{"compound": "P42/nmc tetragonal ZrO2, In on 6.25% of cation sites, compensating O vacancies on 1.56% of O sites", "system": "in-plane lattice fixed to the polar phase's (111) plane at +2% biaxial strain, most stable orientation of this phase, one Zr30In2O63 special quasirandom structure", "method": "r²SCAN", "remark": "not checked against measurements; the tetragonal cell is distorted, and is tetragonal only on average", "shortest edge of the pseudocubic cell [Å]": 5.132, "middle edge of the pseudocubic cell [Å]": 5.136, "longest edge of the pseudocubic cell [Å]": 5.265}
{"compound": "Ta(NH2)Br4* + HBr* formation from Ta(HBr)(NH2)Br4* on the (10-11) plane of ε-TaN with a terminating N layer", "method": "harmonic transition-state theory on optB88-vdW//rev-vdW-DF2", "remark": "the same calculation in rev-vdW-DF2 missed its lab check on barriers; only an estimate, as no saddle converged; a reactant or product has no intact minimum; further bonds break past the saddle", "log10 of the forward rate constant in s⁻¹ (200 °C)": 12.4, "log10 of the forward rate constant in s⁻¹ (300 °C)": 12.4, "log10 of the forward rate constant in s⁻¹ (400 °C)": 12.4}
{"compound": "monoclinic As2Se3", "space_group": "C2/m, #12", "system": "H_Se defect, 4i site, CN = 3 (As), mean d = 2.64 Å", "method": "r2SCAN+rVV10 with HSE06 band edges", "remark": "this method missed its lab check", "transition level above valence band (+1/-1) [eV]": 0.59, "transition level below conduction band (+1/-1) [eV]": 0.47}
{"compound": "methylated silica glass (SiCOH) with equal numbers of methyl groups and Si atoms (simulation cell Si22C22O33H66)", "system": "one H2 molecule", "method": "transition-state theory on PBE0-D3(BJ) on r2SCAN+rVV10 geometries", "remark": "not checked against measurements; the glass is a bond-switching model; uncertain by an order of magnitude or more; a real film may be far more permeable", "log10 of the permeability in mol/(m s Pa) (dilute gas, 25 °C, median over 5 cells)": -15.3, "log10 of the permeability in mol/(m s Pa) (dilute gas, 200 °C, median over 5 cells)": -14.3, "log10 of the permeability in mol/(m s Pa) (dilute gas, 400 °C, median over 5 cells)": -13.7}
{"compound": "the reaction Ti(cyclo[CCHCHCHCHCH])* → Ti* + cyclo[CCHCHCHCHCH]* on Si-terminated C54-TiSi2(111)", "method": "optB88-vdW//rev-vdW-DF2", "remark": "the same calculation in rev-vdW-DF2 missed its lab check; only an estimate, as no saddle converged", "activation barrier from the adsorbed reactant [eV]": 0.96}
{"compound": "a-GaZnO (Ga:Zn = 1:1)", "system": "O atom (neighbours Ga at 1.82 Å (which has 4 O), Ga at 1.84 Å (3 O), Zn at 2.03 Å (4 O); 2.61 Å from the defect) at an O vacancy (charge +1; the missing O was bonded to 2 Ga and 1 Zn; nearest metals Zn at 1.5 Å, Ga at 1.8 Å, Ga at 3.0 Å, Ga at 3.1 Å and Ga at 3.3 Å)", "method": "r²SCAN", "remark": "not checked against measurements; a learned potential made the glass; this form is never the stable one in HSE06", "isotropic ¹⁷O hyperfine coupling [MHz]": -49.0, "principal ¹⁷O hyperfine value (smallest in size) [MHz]": -34.9, "principal ¹⁷O hyperfine value (middle in size) [MHz]": -35.1, "principal ¹⁷O hyperfine value (largest in size) [MHz]": -77.1}
{"compound": "gaseous ZnH(OtBu)⁻", "system": "doublet, anion of: (tert-butoxo)hydridozinc", "method": "ωB97X-D3(BJ)", "remark": "the ion is at best metastable", "zero-point energy [eV]": 3.522}
{"compound": "B- and P-doped silica glass with B:P:Si = 3:2:14 (simulated as Si28B6P4O75)", "system": "reaction B-O + H2O → B-OH + H-O of one molecule with one B-O bond, averaged over 3 representative bonds", "method": "r2SCAN on r2SCAN+rVV10 geometries", "remark": "the same calculation in r2SCAN+rVV10 missed its lab check on reaction energies; the glass is a bond-switching model", "reaction energy (from the free gas and the empty glass, negative if favourable) [eV]": -0.10}
{"compound": "a-InGaZnO (In:Ga:Zn = 10:1:1)", "system": "Ga atom (bonded to 4 O; 3.46 Å from the defect) at interstitial H (charge -1; as a hydroxyl; nearest metals Ga at 2.4 Å, In at 2.4 Å, Zn at 2.6 Å, In at 2.8 Å and In at 3.1 Å)", "method": "r²SCAN", "remark": "not checked against measurements; a learned potential made the glass; metals trap two of the electrons, and in HSE06 such forms are almost never as stable as charge +1; includes a lasting rearrangement of the glass; without the cell's charged background, about 0.2 eV higher per unit of positive charge; with the core hole its sign may differ", "initial-state Ga 1s binding-energy shift (relative to its element's mean in the defect-free film) [eV]": 0.09, "initial-state Ga 1s binding-energy shift (relative to the same atom without the defect) [eV]": -0.06}
{"compound": "benzaldehyde adsorbed on α-cristobalite SiO2(101) with 4.9 single silanols per nm²", "system": "associative (non-dissociative) adsorption at 0.61 nm⁻²", "method": "r2SCAN+rVV10", "net Bader charge on the adsorbate [e]": 0.05, "vacuum level shift on adsorption [eV]": -0.46}
{"compound": "the gas-phase ion-pair formation e⁻ + Ir(SiH3)(CO) → Ir(CO)⁺ + SiH3⁻ + e⁻", "method": "B2GP-PLYP-D3(BJ)//ωB97X-D3(BJ)", "remark": "not checked against measurements; includes a large, rough spin-orbit shift", "thermochemical threshold energy at 0 K [eV]": 10.53}
{"compound": "amorphous SiOₓ (x = 1.75) containing one interstitial Cu atom", "system": "charge: 0, configurational average over supercells", "method": "r²SCAN", "remark": "the glass is a bond-switching model", "net spin moment (at the transition state of migration) [μB]": 1, "distance from Cu to its nearest atom (at the transition state of migration) [Å]": 2.25, "strain energy of the glass (at the transition state of migration) [eV]": 0.14}